First-principles data

At the DFT-LDA level, nitrogen on the oxygen site (N(O)) in Ca6Mg2O in Fm-3m (site fraction 1/4) (remark: doubtful: it includes the strain energy of another functional's geometry) shows a ΔE_sub of 2.83 eV.
At the HSE06 hybrid DFT level, a neutral Ca vacancy (next to 3 Ca, 1 La and 12 Ni) in Ca3LaNi8 in R3m (36-atom cell) shows a density of states within about 0.4 eV of the Fermi energy of 0.425 states/eV per atom.
At the r²SCAN+SOC level, a neutral iridium vacancy (V(Ir)) in BaIrRhP2 in I-4m2 (25-site supercell) shows a density of states within about 0.4 eV of the Fermi energy of 0.515 states/eV per atom.
According to GGA-PBEsol, lithium on the hafnium site (Li(Hf)) (13-fold site) in Hf5Te4 in I4/m (site fraction 1/15) has a cell length a of 10.60 Å, a c of 3.759 Å, a mean dopant-site bond length (CN = 13) of 3.226 Å and a relative change in volume per atom of 0.541 %.
At the rVV10 level, neutral titanium on the platinum site (Ti(Pt)) in TiPt2S2Se4 in P-3m1 (36-site supercell) (remark: doubtful: the average over energy may be far from the value at the Fermi level itself, and can even change the other way) shows a density of states within about 0.4 eV of the Fermi energy of 0.457 states/eV per atom.
At the r²SCANh level, Zn2ZrTiSn2O10 in Cm (remark: doubtful: it includes the strain energy of another functional's geometry) shows a mixing energy relative to Zn2ZrTi3O10 and Zn2ZrSn3O10 in the Cm structure of 17.36 meV/atom.
At the v2-sregTM level, the (010) face of SrLaIr2Ge4 in Amm2 (11.0 Å thick film) shows a WF of 3.80 eV.
At the HSEsol level, ScAgAs2 in P4/nmm shows a density of states within about 0.2 eV of the Fermi energy of 0.226 states/eV per atom.
At the DFT-LDA level, Ga2ScAlO6 in R3 (remark: doubtful: it includes the strain energy of another functional's geometry) shows a mixing energy relative to GaAlO3 and GaScO3 in the R3c structure of 14.64 meV/atom.
At the GGA-PBEsol level, lead on the indium site (Pb(In)) in h-yttrium indium oxide (site fraction 1/6) (remark: doubtful: the moment doesn't fit the electron count, so bands are partly filled on this k-mesh) shows a net magnetic moment of the simulation cell (spin only) of 0.875 μB and a maximum local spin moment of 0.164 μB.
At the GGA-PBEsol level, L12 Fe3Ni in Pm-3m shows a cell length a of 3.501 Å, a calculated density of 8.752 g/cm3, an average nearest-neighbor distance of 2.476 Å and a closest atom–atom distance of 2.476 Å.
According to r²SCAN+D3(BJ)+SOC, the (001) surface of CsAuSe2S in C2/c (14.1 Å film) has an ionization energy of 5.06 eV.
According to SevenNet-l3i5 (machine-learned potential), neutral gallium on the magnesium site (Ga(Mg)) in Mg3Y3PdGa2 in P31m (vs. pure elements, 27 atoms/cell) has an energy of formation of -0.43 eV.
At the HSE06 hybrid DFT level, calcium on the barium site (Ca(Ba)) in Ba2Sr2Zn in I4/mmm (doped with 10% calcium) shows a density of states within about 0.4 eV of the Fermi energy of 0.950 states/eV per atom.
According to GGA-PBEsol, Ir4Co in I4/m has a magnetic moment of 0.28 μB/atom.
At the GGA-PBEsol level, the (110) face of Ta2WMo in P4mm (4.5 Å thick film) shows a density of states within about 0.2 eV of the Fermi energy of 1.267 states/eV per atom.